DFT results

Compound; Space group; Case; Theory; Remark; Result
Ta2Sr2O7; Cmcm; point defect Br_O (site 4 of 5), substitution level 1/28; DFT-HSE06; doubtful: the cell isn't fully relaxed; ΔE_sub 4.51 eV
HfCuNS; R-3m; (11-20)-oriented surface, 3.6 Å slab; DFT-PBEsol; -; ionization energy 5.15 eV
Sn2ZrSe6; P-31m; atomically thin sheet, 2 layers thick; HSE06+D3; -; energy of cleavage 0.22 J/m^2
V3NbSe8; Imm2; -; r²SCAN+D3(BJ); -; "DOS within ~0.4 eV of EF 0.219 states/eV per atom; spin polarization near the Fermi level -14.76 %; highest spin magnetic moment among all atomic sites 1.373 Bohr magnetons; mixing energy relative to NbSe2 and VSe2 in the P63/mmc structure -0.451 meV atom⁻¹"